silicon ditelluride [I$\bar{4}$3m] / r²SCAN / net moment: 0.0 μB/atom
W-Pt compound WPt [P2/m] / PBEsol / volume: 15 Å³/atom
ScTa3N6 [C2/m] / r²SCAN / shear modulus: 67 GPa / Young's modulus: 179 GPa
CaLi$_{4}$Si$_{2}$S$_{2}$(01$\bar{1}$4) slab [P$\bar{3}$m1] / r²SCAN / surface energy: 0.7 J/m2
Ti-Ni-Cd compound Ti$_{4}$NiCd$_{4}$ [I4/mmm], (301) surface plane / r²SCAN / surface energy: 1.1 J/m2
zinc beryllium oxide Zn$_{3}$Be$_{4}$O$_{7}$ [P2$_{1}$], substitutional F on the O site / a hydrogen-like model (on r²SCAN's band mass) (remark: a hydrogen-like estimate) / dopant donor level below the conduction-band bottom, by HSE06: 0.08 eV / defect's deepest level by HSE06, from the nearer band edge: 0.08 eV
aluminum molybdenum oxide Al$_{4}$Mo$_{2}$O$_{9}$ [P$\bar{3}$c1] / HSE06 / net moment: 0.0 μB/atom
Sc$_{2}$O$_{2}$Te [I4/mmm] / r²SCAN+rVV10 / shear modulus: 49 GPa / Young's modulus: 126 GPa
Ta2WB2 [P4/mbm], (221) surface / r²SCAN / surface energy: 3.7 J/m2
cobalt nickel silicide CoNiSi [Pnma], (210) surface plane, slab: large / RPBE / adsorption energy of C by RPBE: 2.00 eV / adsorption energy of O by RPBE: -0.18 eV / adsorption energy of C less that of O by RPBE: 2.18 eV
barium silver scandium selenide BaAgScSe$_{3}$ [Cmcm] / DD-r²SCANH with spin-orbit coupling / excess of the least direct gap over the band gap by DD-r2SCANH: 0.27 eV
KBiO$_{5}$S(10$\bar{1}$) slab [P$\bar{1}$] / r²SCAN / ionization energy: 6.5 eV
CaTh2N3 [P-3m1] / r²SCAN+rVV10 / net moment: 0.0 μB/atom
Re$_{2}$WNiZn$_{2}$O$_{14}$ [P$\bar{3}$1c] / HSE06 / calculated band gap: 2.8 eV
lanthanum germanide La$_{5}$Ge$_{3}$ [P6$_{3}$/mcm], (11$\bar{2}$2) surface plane / r²SCAN+rVV10 / surface energy: 1.0 J/m2
strontium metaniobate [Pbcn] / HSEsol / net moment: 0.0 μB/atom
terbium magnesium boride Tb$_{3}$Mg$_{2}$B$_{4}$ [P$\bar{3}$m1] / r²SCAN+rVV10 / mean surface energy of the equilibrium shape: 1.24 J/m² / share of the equilibrium shape on its main form of face: 28 % / flatness of the equilibrium shape: 1.42 / elongation of the equilibrium shape: 1 / sphericity of the equilibrium shape: 0.92 / formation energy of a 5 nm particle: -0.262 eV per atom
calcium silver gallium telluride Ca$_{2}$AgGaTe$_{4}$ [P2$_{1}$/m] / r²SCAN+rVV10 / shear modulus: 17 GPa / Young's modulus: 44 GPa
trisodium vanadate(120) slab [Pmn2$_{1}$] / r²SCAN / surface energy: 0.4 J/m2
RhTa$_{3}$Ge$_{2}$C [Fd$\bar{3}$m] / r²SCAN / density: 13.37 g/cm³ / cohesive energy: 6.94 eV/atom / states at Fermi level: 0.413 per eV per atom
magnesium hafnium nitride MgHfN$_{2}$ [I4$_{1}$/amd] / r²SCAN / density: 8.59 g/cm³ / energy above competing phases: -158 meV/atom / cohesive energy: 6.09 eV/atom
IrBa$_{2}$SbO$_{6}$ [Fm$\bar{3}$m] / HSE06 / volume: 13 Å³/atom
Er-Mg-Pd compound ErMgPd [P$\bar{6}$2m], (11$\bar{2}$1) surface plane / r²SCAN / surface energy: 1.1 J/m2
CuBa$_{10}$B$_{5}$N$_{12}$ [P4$_{2}$/mnm] / HSE06 with spin-orbit coupling / calculated band gap: 2.2 eV